First-principles data

Formula	Symmetry	System	Theory	Remark	Result
t-HfO2 (space group P42/nmc) with 3.12% Mg on cation sites, 1.56% compensating V_O and 1.56% uncompensated V_O, each per O site	-	zero pressure, one Hf31MgO62 SQS	HSE06 on r2SCAN+rVV10 geometries	the same calculation in r2SCAN+rVV10 missed its lab check; the tetragonal cell is distorted, and is tetragonal only on average	energy relative to the polar o-phase (Pca2_1) 53.1 meV per formula unit
cubic Y2O3	Ia-3	Ni on Y's site, on the Y site with 6 O neighbours at a mean 2.28 Å, net spin 2 μB at charge -1 and 1 μB at charge -2, in a metastable form at charge -2	HISS	-	offset ΔQ of the potential energy curve minima for charge states -1 and -2 8.12 amu^½ Å; largest shift in atomic position between the relaxed -1 and -2 charge states 0.95 Å
TaN(100) (cubic, clean, distorted)	-	surface N atom (bonded to 5 Ta, and to Si of the adsorbate; 0.6 Å below the adsorbate-free surface's top heavy atom) beside intact adsorbed SiH2(NEt2)2, coverage 0.65 × 10¹⁴ cm⁻²	r2SCAN+rVV10	the thin slab distorts; the surface is metastable, as it has a lower form	shortest N–Ta bond 2.25 Å; largest bonded N–Ta distance 2.41 Å; surface–adsorbate N–Si bond length 1.74 Å
mono-I-terminated Si(100)-(2×1) (one I bonded to each dimer atom)	-	etch step (*Si)2(*SiI)SiI + Br(g) → (*Si)2SiIBr + *SiI• (Br• breaking the Si-Si dimer bond), cell area 1.18 nm²	transition-state theory on HSE06-D3(BJ)//r2SCAN+rVV10	this method missed its lab check on barriers; includes the strain of a crowded layer; semilocal DFT tends to lower or remove radicals' barriers	lg(k/s⁻¹) at 25 °C, reactant already adsorbed -3.2; lg(k/s⁻¹) at 250 °C, reactant already adsorbed 3.2; lg(k/s⁻¹) at 600 °C, reactant already adsorbed 6.7
an O vacancy near the interface of amorphous ZrO2 on amorphous Al2O3	-	1.8 Å into the amorphous ZrO2 from interface 1	DFT-r2SCAN	one site in one model; shallow levels aren't counted; a lower structure may be missing	equilibrium charge state for E_F = E_VBM of a-ZrO2 2 e; stable defect charge for the Fermi level at the bottom of the conduction band of amorphous ZrO2 0.00 e
added Be atom in a-SiN:H (H content 20 at.%)	-	E_F = E_CBM − E_g/2	HSE06 on r2SCAN geometries	not checked against measurements; the glass is a bond-switching model; no lower charge was tried; the guest binds to a flaw of the glass in some cells	preferred charge state 0.00 e
amorphous Ga-Zn oxide (Ga:Zn = 2:1)	-	O atom (bonded to 3 Ga; 2.84 Å from the defect) at an O vacancy (charge 0; the missing O was bonded to 2 Ga and 1 Zn; nearest metals Ga at 1.5 Å, Ga at 1.6 Å, Zn at 3.3 Å, Ga at 3.3 Å and Ga at 3.5 Å)	HSE06 on r2SCAN geometries	such values missed their lab check; a learned potential made the glass	C_Q(¹⁷O) 5.02 MHz
NbSi2	P6222	Al on Si's site	DFT-r2SCAN	-	Bader charge on Al 1.25 e; local magnetic moment on Al 0 μB; defect relaxation volume 2.9 Å3; shortest Al-Si interatomic distance 2.57 Å; shortest Al-Nb interatomic distance 2.67 Å
non-crystalline SiOCN with 11 atom % H (represented by Si40O40N18C10H14)	-	reaction Si-O + HCl → Si-Cl + H-O of one molecule with one Si-O bond, at the bond with the most stable TS found	r2SCAN+rVV10	barely checked against measurements; the glass is a bond-switching model; probably about 0.2 eV too low, to judge by coupled cluster on molecules	ΔE‡ relative to the molecule's lowest minimum beside the bond 0.89 eV
Al3Ir	P63/mmc	suspended (10-10)-oriented film, 0.83 nm in thickness,, 7 atomic planes, both outermost planes Al, [0001] transport at 300 K	PBEsol on rescaled r2SCAN geometries	not checked against measurements	ballistic conductance divided by width (G_b/W) 1.80 G₀/nm; ballistic electrical conductance divided by cross-section area 0.168 ×10¹⁵ S/m²; ballistic conductance per unit area normalised by its bulk value 0.427; fraction of bulk conductivity at the same constant scattering time 0.260
a-InGaZnO4 obtained at a quenching rate of 3 K ps⁻¹	-	In atom (neighbours O at 2.19, 2.20, 2.20, 2.29 and 2.63 Å; H at 1.76 Å; nearest metal Zn at 3.03 Å; 1.76 Å from the defect) at an O vacancy holding two H (charge 0; as two H on metals; the missing O was bonded to 2 In and 2 Zn; nearest metals In at 2.0 Å, Zn at 2.0 Å, Zn at 2.2 Å, In at 2.7 Å and Ga at 3.3 Å)	r2SCAN ΔSCF	not checked against measurements; a learned potential made the glass	In 3d XPS binding energy shift vs. the mean over In atoms in the defect-free film 0.48 eV
Si4O5N2 on a Si(001) substrate	-	Si dangling bond (backed by three Si, a model of the Pb1 centre) with Sb in place of the Si near the interface, at a depth of 1.1 Å in the Si from interface 2	DFT-HSE06	one site in one model; not checked against measurements	passivation reaction energy (negative if exothermic) exchanging atoms with rhombohedral Sb and Si (Fermi level at mid-gap of Si) -0.69 eV
Ti2AlC	P63/mmc	Cl trapped at a vacancy of C, Cl next to 6 Ti, including the vacancy's formation, Cl taken from HCl with release of H2, removed C referred to the pure element	r2SCAN+rVV10 on rescaled r2SCAN geometries	not checked against measurements	solution energy E_sol excluding zero-point energy 2.42 eV; ΔE_sol (with r2SCAN ZPE correction) 2.45 eV
vapor-phase ligand metathesis of NbBr5 with SiH(CH3)3 giving NbHBr4 and SiBr(CH3)3	-	-	transition-state theory with Eckart tunneling on ωB97M-V//ωB97X-D3(BJ)	not checked against measurements	log10 of the per-collision reaction probability at 100 °C in the high-pressure limit -10.5; log10 of the per-collision reaction probability at 200 °C in the high-pressure limit -9.6; log10 of the per-collision reaction probability at 300 °C in the high-pressure limit -8.9; log10 of the per-collision reaction probability at 400 °C in the high-pressure limit -8.4
single Pd adatom at an A step (with a square microfacet) of Hf(0001)	-	-	r2SCAN+rVV10	this method missed its lab check on metal adatoms; the program warned about an electronic state; the slab's magnetism may be an artefact	E_ads(step foot) relative to the gas-phase atom (negative = exothermic) -6.075 eV
AlNTi2	P63/mmc	Os_i migration	DFT-r2SCAN	-	net Bader charge of the Os atom in the transition state -3.97 e; μ(Os) at the transition state 0 μB; V_rel (saddle point) 14.8 Å3; minimum Os-Al distance at the transition state 2.28 Å; minimum Os-Ti distance at the transition state 2.53 Å